First-principles data

crystal & space group & system & theory & result \\
\hline
hexagonal Ta5N6 & P63/mcm & interstitial Re (Re_i) diffusion & r²SCAN & q_Bader(Re) at the transition state 1.25 e; m_Re at the TS 0.68 μB; saddle-point relaxation volume 15.0 Å^3; shortest Re–N separation in the transition-state geometry 1.91 angstrom \\
alpha-Al2O3 & R-3c & Re atom occupying an Al lattice site (Re_Al), charge +4, atom: Re with 6 O at 1.82 to 1.94 Å, part of the defect & r²SCAN & ground-state Bader charge of Re 2.95 e \\
tetragonal Ti2CN & I41/amd & interstitial Re (Re_i) diffusion, an ordered alloy & r²SCAN & net atomic charge of Re from Bader analysis, lowest-energy state 0.64 e; Re magnetic moment in the lowest-energy configuration 0 μB; ground-state relaxation volume 25.1 Å^3; shortest Re-C distance in the lowest-energy state 1.90 angstrom; shortest Re-N distance in the lowest-energy state 1.91 angstrom; shortest Re-Ti distance in the lowest-energy state 2.09 angstrom \\